Calculated properties

Task: estimate the vdW-DF-C09 result for a palladium atom occupying a tungsten lattice site in α-O3W (P4/ncc, No. 130) (1 in 8).
Answer: net spin moment of the cell 2 μB and largest spin moment on one atom 0.875 μB

Task: estimate the r2SCAN+rVV10 result for Mn substituting for Al (next to 1 C and 3 N) in Al8C3N4 (R-3m) (1 in 24) (remark: doubtful).
Answer: net spin moment of the cell 3.86 μB

Task: estimate the r2SCAN0 result for an antimony atom occupying a mercury lattice site (site 2 of 2) in HgMgS3Zn (P3m1, No. 156) (1 in 6) (remark: doubtful).
Answer: net spin moment of the cell 0.500 μB and largest spin moment on one atom 0.083 μB

Q: What does DFT-PBEsol give for Nb substituting for Zn in chalcopyrite ZnGeP2 (I-42d) (1 in 8) (remark: doubtful)?
A: The net spin moment of the cell is 1 μB.